Simulation summary

According to DFT (PBEsol), a vacancy of Ir in fcc Ir [Fm-3m] (remark: this method missed its lab check) has a hydrostatic strain-induced shift in formation energy at ΔV/V = -1.5% of -200 meV, a hydrostatic strain-induced shift in formation energy at ΔV/V = +1.5% of 179 meV, a strain-induced change in formation energy, (111) biaxial strain of -2% of -473 meV, a strain-induced change in formation energy, (111) biaxial strain of +2% of 289 meV, a change in defect formation energy at -1% strain under uniaxial stress along [100] of -63 meV and a change in defect formation energy at +1% strain under uniaxial stress along [100] of 47 meV. According to hybrid DFT (HSE06), an In vacancy next to a W-on-In substitution in indium gallium zinc oxide [P2/m] (with its cations ordered, in its lowest form at each charge) (remark: the supercell may bias an open shell's anisotropy; not checked against measurements) has a formation enthalpy change ΔHf of the defect (q = +1, EF = E_VBM) at -1.5% hydrostatic volumetric strain of 38 meV, a formation enthalpy change ΔHf of the defect (q = +1, EF = E_VBM) at +1.5% hydrostatic volumetric strain of -57 meV, a formation energy at -2% (001) biaxial strain relative to the unstrained crystal, charge state +1, Fermi level at the valence band maximum of -511 meV, a formation energy at +2% (001) biaxial strain relative to the unstrained crystal, charge state +1, Fermi level at the valence band maximum of 390 meV, a formation energy relative to the unstrained crystal at -1% strain under [100] uniaxial stress, charge +1, Fermi energy at the valence band edge of -70 meV and a formation energy relative to the unstrained crystal at +1% strain under [100] uniaxial stress, charge +1, Fermi energy at the valence band edge of 60 meV. According to hybrid DFT (HSE06), a Sn-on-Zr substitution in monoclinic zirconium(IV) oxide (in its lowest form at each charge) (remark: not checked against measurements) has a formation enthalpy change ΔHf of the defect (q = -2, EF = E_VBM) at -1.5% hydrostatic volumetric strain of 272 meV, a formation enthalpy change ΔHf of the defect (q = -2, EF = E_VBM) at +1.5% hydrostatic volumetric strain of -253 meV, a formation energy at -2% (001) biaxial strain relative to the unstrained crystal, charge state -2, Fermi level at the valence band maximum of 534 meV, a formation energy at +2% (001) biaxial strain relative to the unstrained crystal, charge state -2, Fermi level at the valence band maximum of -550 meV, a formation energy relative to the unstrained crystal at -1% strain under [100] uniaxial stress, charge -2, Fermi energy at the valence band edge of 147 meV and a formation energy relative to the unstrained crystal at +1% strain under [100] uniaxial stress, charge -2, Fermi energy at the valence band edge of -152 meV. According to hybrid DFT (HSE06), Li in an interstitial position next to a Li-on-Ga substitution in monoclinic gallium sesquioxide (in its lowest form at each charge) (remark: not checked against measurements) has a formation enthalpy change ΔHf of the defect (q = -1, EF = E_VBM) at -1.5% hydrostatic volumetric strain of 119 meV, a formation enthalpy change ΔHf of the defect (q = -1, EF = E_VBM) at +1.5% hydrostatic volumetric strain of -120 meV, a formation energy at -2% (001) biaxial strain relative to the unstrained crystal, charge state -1, Fermi level at the valence band maximum of 347 meV, a formation energy at +2% (001) biaxial strain relative to the unstrained crystal, charge state -1, Fermi level at the valence band maximum of -422 meV, a formation energy relative to the unstrained crystal at -1% strain under [100] uniaxial stress, charge -1, Fermi energy at the valence band edge of 95 meV and a formation energy relative to the unstrained crystal at +1% strain under [100] uniaxial stress, charge -1, Fermi energy at the valence band edge of -100 meV. At the hybrid DFT (HSE06) level, a Zn vacancy next to a Cu-on-Zn substitution in wurtzite zinc monoxide (in its lowest form at each charge) (remark: not checked against measurements) shows a ΔEf (q = 0) at a hydrostatic volume change ΔV/V0 = -1.5% of 22 meV, a ΔEf (q = 0) at a hydrostatic volume change ΔV/V0 = +1.5% of -41 meV, a change in defect formation energy at -2% biaxial strain in the (001) plane for charge state 0 of -25 meV, a change in defect formation energy at +2% biaxial strain in the (001) plane for charge state 0 of -93 meV, a change in defect formation energy at -1% strain under uniaxial stress along [100] for charge state 0, most favorable orientation of -18 meV and a change in defect formation energy at +1% strain under uniaxial stress along [100] for charge state 0, most favorable orientation of -21 meV. According to hybrid DFT (HSE06), a Cr-on-Si substitution in quartz (silicon(IV) oxide) [P3_221] (in its lowest form at each charge) (remark: the supercell may bias an open shell's anisotropy; not checked against measurements) has a formation enthalpy change ΔHf of the defect (q = -1, EF = E_VBM) at -1.5% hydrostatic volumetric strain of 52 meV, a formation enthalpy change ΔHf of the defect (q = -1, EF = E_VBM) at +1.5% hydrostatic volumetric strain of -53 meV, a formation energy at -2% (001) biaxial strain relative to the unstrained crystal, charge state -1, Fermi level at the valence band maximum of 163 meV, a formation energy at +2% (001) biaxial strain relative to the unstrained crystal, charge state -1, Fermi level at the valence band maximum of -184 meV, an E_form(ε = -1%) − E_form(ε = 0), uniaxial σ ∥ [100], q = -1, EF = EV, lowest-energy orientation of 7 meV and an E_form(ε = +1%) − E_form(ε = 0), uniaxial σ ∥ [100], q = -1, EF = EV, lowest-energy orientation of -74 meV. At the hybrid DFT (HSE06) level, H in an interstitial position next to F in an interstitial position in bixbyite diindium trioxide (in its lowest form at each charge) (remark: not checked against measurements) shows a ΔEf (q = 0) at a hydrostatic volume change ΔV/V0 = -1.5% of 163 meV, a ΔEf (q = 0) at a hydrostatic volume change ΔV/V0 = +1.5% of -158 meV, a strain-induced change in formation energy of the defect in charge state 0, most favourable orientation, (001) biaxial strain of -2% of 210 meV, a strain-induced change in formation energy of the defect in charge state 0, most favourable orientation, (001) biaxial strain of +2% of -238 meV, a change in defect formation energy at -1% strain under uniaxial stress along [110] for charge state 0, most favorable orientation of 0 meV and a change in defect formation energy at +1% strain under uniaxial stress along [110] for charge state 0, most favorable orientation of -82 meV. According to hybrid DFT (HSE06), an As vacancy next to a B-on-Ga substitution in zinc-blende gallium monoarsenide [F-43m] (in its lowest form at each charge) has a formation enthalpy change ΔHf of the defect (q = +3, EF = E_VBM) at -1.5% hydrostatic volumetric strain of 49 meV, a formation enthalpy change ΔHf of the defect (q = +3, EF = E_VBM) at +1.5% hydrostatic volumetric strain of -56 meV, an E_f(ε) − E_f(0) for charge state q = +3 with EF at the VBM, biaxial strain ε = +2% in the (001) plane, most favorable orientation of 291 meV, an E_form(ε = -1%) − E_form(ε = 0), uniaxial σ ∥ [110], q = +3, EF = EV, lowest-energy orientation of 169 meV and an E_form(ε = +1%) − E_form(ε = 0), uniaxial σ ∥ [110], q = +3, EF = EV, lowest-energy orientation of 53 meV. At the hybrid DFT (HSE06) level, a Fe-on-Al substitution in α-aluminum(III) oxide (in its lowest form at each charge) (remark: the supercell may bias an open shell's anisotropy; not checked against measurements) shows a formation enthalpy change ΔHf of the defect (q = +1, EF = E_VBM) at -1.5% hydrostatic volumetric strain of 13 meV, a formation enthalpy change ΔHf of the defect (q = +1, EF = E_VBM) at +1.5% hydrostatic volumetric strain of -12 meV, a formation energy at -2% (001) biaxial strain relative to the unstrained crystal, charge state +1, Fermi level at the valence band maximum of 70 meV, a formation energy at +2% (001) biaxial strain relative to the unstrained crystal, charge state +1, Fermi level at the valence band maximum of 131 meV, an E_form(ε = -1%) − E_form(ε = 0), uniaxial σ ∥ [100], q = +1, EF = EV, lowest-energy orientation of 2 meV and an E_form(ε = +1%) − E_form(ε = 0), uniaxial σ ∥ [100], q = +1, EF = EV, lowest-energy orientation of 17 meV. According to hybrid DFT (HSE06), substitutional Mn in cubic diamond (carbon) (in its lowest form at each charge) has a formation enthalpy change ΔHf of the defect (q = -1, EF = E_VBM) at -1.5% hydrostatic volumetric strain of 400 meV, a formation enthalpy change ΔHf of the defect (q = -1, EF = E_VBM) at +1.5% hydrostatic volumetric strain of -392 meV, an E_f(ε) − E_f(0) for charge state q = -1 with EF at the VBM, biaxial strain ε = -2% in the (001) plane, most favorable orientation of 787 meV, an E_f(ε) − E_f(0) for charge state q = -1 with EF at the VBM, biaxial strain ε = +2% in the (001) plane, most favorable orientation of -1175 meV, an E_form(ε = -1%) − E_form(ε = 0), uniaxial σ ∥ [110], q = -1, EF = EV, lowest-energy orientation of 176 meV and an E_form(ε = +1%) − E_form(ε = 0), uniaxial σ ∥ [110], q = -1, EF = EV, lowest-energy orientation of -293 meV. According to hybrid DFT (HSE06), a Cl-on-N substitution in wurtzite aluminium nitride (in its lowest form at each charge) (remark: not checked against measurements) has a ΔEf (q = 0) at a hydrostatic volume change ΔV/V0 = -1.5% of 252 meV, a ΔEf (q = 0) at a hydrostatic volume change ΔV/V0 = +1.5% of -253 meV, a change in defect formation energy at -2% biaxial strain in the (001) plane for charge state 0 of 129 meV, a change in defect formation energy at +2% biaxial strain in the (001) plane for charge state 0 of -256 meV, a change in defect formation energy at -1% strain under uniaxial stress along [100] for charge state 0, most favorable orientation of 28 meV and a change in defect formation energy at +1% strain under uniaxial stress along [100] for charge state 0, most favorable orientation of -41 meV. According to DFT (PBEsol), a S-on-Co substitution in CaF2-type cobalt disilicide (remark: not checked against measurements) has a hydrostatic strain-induced shift in formation energy at ΔV/V = -1.5% of 160 meV, a hydrostatic strain-induced shift in formation energy at ΔV/V = +1.5% of -161 meV, a strain-induced change in formation energy, (001) biaxial strain of -2% of 207 meV, a strain-induced change in formation energy, (001) biaxial strain of +2% of -150 meV, a change in defect formation energy at -1% strain under uniaxial stress along [100] of 28 meV and a change in defect formation energy at +1% strain under uniaxial stress along [100] of -23 meV.